First-principles data

orthorhombic CoLiMnO4 (Imma), ion: Li, by: vacancy / the learned potential PET-OMat (on structures that it relaxed and DFT didn't) / migration barrier for Li by vacancies, by a learned potential 0.40 eV / migration barrier for Li by vacancies in all three directions, by a learned potential 0.42 eV